Calculated properties

Formula, System, Method, Remark, Transition level above valence band of GaN (0/-1) [eV]
N vacancy with added O near the interface of Al2O3 on GaN(0001), "1.5 Å from the Al2O3/Ga-face GaN(0001) interface (interface 1), on the GaN side", TASK, one site in one model; a metastable level in HSE06; the same calculation in HSE06 missed its lab check, 2.39